{"compound": "Br5ClLa4", "space_group": "No. 12", "system": "(010) facet, 4.0 Å thick layer", "method": "HSE06", "remark": "doubtful: this k-mesh is coarse for a metal", "ionization potential (IP) [eV]": 2.76}
{"compound": "InS", "space_group": "No. 166", "system": "2D sheet, 2 monolayers", "method": "OFR2", "ionization potential (IP) [eV]": 6.02}
{"compound": "Y2CI2", "space_group": "P-3m1", "system": "sheet, 2 layers", "method": "HSE12s+SOC", "ionization potential (IP) [eV]": 5.37}
{"compound": "Cs2SnCl2I2", "space_group": "I4/mmm", "system": "(100) surface, 13.8 Å film", "method": "GGA-PBEsol", "ionization potential (IP) [eV]": 4.59}
{"compound": "AsCuF5", "space_group": "No. 15", "system": "2D sheet, 2 monolayers", "method": "rVV10", "remark": "not the ground state", "ionization potential (IP) [eV]": 8.09}
{"compound": "Ba5Bi2O2", "space_group": "No. 12", "system": "(110) facet, 10.3 Å thick layer", "method": "MS0", "ionization potential (IP) [eV]": 3.24}
{"compound": "BiSbSeTe2", "space_group": "No. 166", "system": "2D sheet, 1-layer-thick film", "method": "rVV10", "remark": "doubtful", "ionization potential (IP) [eV]": 5.35}
{"compound": "S10Sn4Zr", "space_group": "No. 12", "system": "2D sheet, 1-layer-thick film", "method": "EV93", "ionization potential (IP) [eV]": 6.42}